crystal  space group  functional  result
osmium trioxide difluoride  P2_1/c, No. 14  r2SCAN+rVV10  rms atomic displacement of osmium per Cartesian direction at 298 K 0.105 Å; rms atomic displacement of oxygen per Cartesian direction at 298 K 0.136 Å; rms atomic displacement of fluorine per Cartesian direction at 298 K 0.131 Å
CrZnMg14O16  Pmmm, No. 47  r2SCAN+U and HSE06  position of the strongest infrared absorption band 411 cm^-1; integrated molar absorption coefficient of the strongest IR band 4452 km/mol; total intensity of the IR-active modes 19313 km/mol; maximum polar-mode LO frequency ω_LO 718 cm^-1